Simulation summary

Mo3Sb4AsTe2 (space group I4/mmm), wavelength: 2000
functional: HSE06 with independent particles, at long wavelengths
long-wavelength refractive index (HSE06-IPA): 4.37
zero-frequency IPA birefringence from the HSE06 band structure: 0.015